Computed values

rhombohedral NaLa<sub>2</sub>Zn<sub>5</sub>Br<sub>2</sub> (R-3m) by DFT-r2SCAN => ratio of the second-smallest to the smallest plasma frequency 9.6
rhombohedral Cs<sub>2</sub>Nb<sub>3</sub>Sn<sub>5</sub>Br (R-3m) by DFT-r2SCAN => ratio of the second-smallest to the smallest plasma frequency 13.3
orthorhombic Li<sub>3</sub>Ba<sub>4</sub>Ge<sub>3</sub>As<sub>2</sub> (Pmm2) by DFT-r2SCAN => ratio of the second-smallest to the smallest plasma frequency 6.3
tetragonal KYNi<sub>3</sub>As<sub>3</sub>O (P4/mmm) by DFT-r2SCAN => ratio of the second-smallest to the smallest plasma frequency 14.5
tetragonal SrCuPF (P4/nmm) by DFT-r2SCAN => ratio of the second-smallest to the smallest plasma frequency 14.5
tetragonal BaAcNi<sub>3</sub>As<sub>3</sub>O (P4/nmm) by DFT-r2SCAN => ratio of the second-smallest to the smallest plasma frequency 12.6
trigonal Y<sub>4</sub>BCF<sub>4</sub> (P-3m1) by DFT-r2SCAN => ratio of the second-smallest to the smallest plasma frequency 10.7
tetragonal Cs<sub>3</sub>Cd<sub>4</sub>As<sub>4</sub> (I4/mmm) by DFT-r2SCAN => ratio of the second-smallest to the smallest plasma frequency 7.4